Calculations on F8SrY2 in P4/mmm, no. 123 with r2SCAN shifted to the HSE06 gap yield a direct optical absorption onset E_onset at 1 μm⁻¹ of 9.63 eV, a computed E_onset − Eg of 0.65 eV, a direct optical absorption onset E_onset at 10 μm⁻¹ of 10.25 eV, a direct absorption coefficient at 589 nm of 0.00 per μm and a photovoltaic efficiency limit of a 0.5 μm film from direct optical transitions of 0.0 %. Calculations on Ge2As2Te5 in P-3m1 with r2SCAN+rVV10 yield a bulk/shear modulus ratio of 1.36, a longitudinal wave velocity of 3.52 km s⁻¹, a transverse sound velocity of 2.14 km s⁻¹, a mean acoustic wave velocity of 2.37 km s⁻¹, a T_Debye of 234 K and a lower limit of lattice thermal conductivity of 0.48 W/m-K. Calculations on Bi2Pd7 in P42/mnm, no. 136 with DFT-r2SCAN yield an interband part of Im ε(ω) at a photon energy of 0.5 eV of 107, an interband part of Im ε(ω) at a photon energy of 0.75 eV of 68, an interband part of Im ε(ω) at a photon energy of 1 eV of 42, an interband part of Im ε(ω) at a photon energy of 1.25 eV of 33, an interband part of Im ε(ω) at a photon energy of 1.5 eV of 28 and an interband part of Im ε(ω) at a photon energy of 2 eV of 20. Calculations on AlRh2Sc in Fm-3m, no. 225 with DFT-r2SCAN yield a Re(ε) at 633 nm of -6.4 and an imaginary relative permittivity (2nk) at 633 nm of 17. With DFT-r2SCAN, we obtain for BBi3Ti5 in P63/mcm, no. 193 an interband part of Im ε(ω) at a photon energy of 3 eV of 15 and an interband part of Im ε(ω) at a photon energy of 5 eV of 13. With r2SCAN+U, we obtain for Ag3Br2F6Fe in C2, no. 5 a Bader partial charge averaged over Ag sites of 0.90 e, a Bader partial charge averaged over Fe sites of 2.14 e, a Bader partial charge averaged over Br sites of -0.25 e and a Bader partial charge averaged over F sites of -0.72 e. With r2SCAN+rVV10, we obtain for AuCl6K2Tl in P-1, no. 2 an electron effective mass at 19° from the normal to the ab plane of 0.22 m0, an effective electron mass at 9° to the [110] direction of 0.34 m0 and an effective electron mass at 16° to the [1−10] direction of 6.1 m0. With DFT-r2SCAN, we obtain for YMgIr in P-62m an optical reflectivity R at 450 nm of 57 %, an optical reflectivity R at 550 nm of 56 %, an optical reflectivity R at 633 nm of 58 % and an optical reflectivity R at 650 nm of 58 %. With DFT-r2SCAN, we obtain for NdSe2 in P4/nmm, no. 129 a number of 5d electrons per neodymium atom in filled states of 1.9, a number of 4p electrons per selenium atom in filled states of 4.5 and a Se 4p-band center vs. EF (occupied states) of -3.16 eV. Calculations on CaGe2NbO7 in C2, no. 5 with DFT-r2SCAN yield a bulk/shear modulus ratio of 3.11, a longitudinal wave velocity of 6.52 km s⁻¹, a transverse sound velocity of 3.09 km s⁻¹, a mean acoustic wave velocity of 3.48 km s⁻¹, a T_Debye of 439 K and a lower limit of lattice thermal conductivity of 1.3 W/m-K. With r2SCAN+U, we obtain for BaMn2O14P4 in P-1, no. 2 a mean Bader basin volume V_Bader of Ba of 25.0 Å3, a mean Bader basin volume V_Bader of Mn of 7.8 Å3, a mean Bader basin volume V_Bader of P of 2.8 Å3 and a mean Bader basin volume V_Bader of O of 15.4 Å3. With r2SCAN+U, we obtain for Ni2O6Sr3 in I4/mmm, no. 139 an elastic stiffness C11 of 200 GPa, an elastic stiffness C12 of 86.0 GPa, an elastic stiffness C13 of 66.3 GPa, an elastic stiffness C33 of 192 GPa, an elastic stiffness C44 of 54.5 GPa and an elastic stiffness C66 of 78.1 GPa. With DFT-r2SCAN, we obtain for CoCuGa2Rh4 in P4/mmm, no. 123 a number of 3d electrons per cobalt atom in filled states of 7.5, a Co 3d-band center vs. EF (occupied states) of -3.04 eV, a number of 4d electrons per rhodium atom in filled states of 8.4, a Rh 4d-band center vs. EF (occupied states) of -2.54 eV, a number of 3d electrons per copper atom in filled states of 9.7 and a Cu 3d-band center vs. EF (occupied states) of -2.42 eV. With DFT-r2SCAN, we obtain for Fe8Ge in I4/mmm, no. 139 a computed VBM–CBM gap of 0.00 eV. Calculations on RbAlCrF6 in Imma with r2SCAN+U yield a Curie temperature (Tc) of 4.2 K, a mean-field ordering temperature of 17 K, a Weiss temperature θW of 17 K, a spin wave (SW) bandwidth WSW of 4.3 meV, a spin-wave stiffness of 1.7 meV Å² and an exchange stiffness constant of 0.02 pJ/m. With DFT-r2SCAN, we obtain for AgS4SnY in Imma, no. 74 a band-gap shift per unit pressure of 21.9 meV/GPa, a computed volume deformation potential of the band gap aV of -1.39 eV, a computed direct band gap deformation potential ∂Eg,dir/∂ln V of -1.39 eV and a modulus of hydrostatic compression of 63.2 GPa. With DFT-r2SCAN, we obtain for Ho2Al in Pnma a ρλ along the worst axis of 30.9 ×10⁻¹⁶ Ω m². Calculations on La2NiO8Pu in P-1, no. 2 with r2SCAN+U yield a formation energy per atom of -2.69 eV/atom. Calculations on CuNb2 in P4/nmm, no. 129 with DFT-r2SCAN yield an interband part of Im ε(ω) at a photon energy of 3 eV of 20 and an interband part of Im ε(ω) at a photon energy of 5 eV of 14. With DFT-r2SCAN, we obtain for NbSbO4 in Cm a magnitude of e²qQ/h at the Sb site of 357 MHz and a frequency of the uppermost Sb NQR line of 105 MHz. With DFT-r2SCAN, we obtain for In5MgRh in P4/mmm, no. 123 an optical reflectivity R at 450 nm of 72 %, an optical reflectivity R at 550 nm of 73 %, an optical reflectivity R at 633 nm of 74 % and an optical reflectivity R at 650 nm of 75 %. With DFT-r2SCAN, we obtain for SnMo6Se8 in R-3 a mean Bader basin volume V_Bader of Sn of 23.8 Å3, a mean Bader basin volume V_Bader of Mo of 14.2 Å3 and a mean Bader basin volume V_Bader of Se of 26.3 Å3. Calculations on Cs3Ca2SnCl9 in P-3m1 with r2SCAN+rVV10 yield a computed VBM–CBM gap of 4.11 eV. With r2SCAN + SOC, we obtain for BiPaSe4 in P2/m, no. 10 a valence-band spin-splitting energy of 0.00 meV, an α (VB spin splitting) of 0.00 eV Å, a CB spin splitting of 0.00 meV and a conduction-band spin-splitting coefficient α of 0.00 eV Å.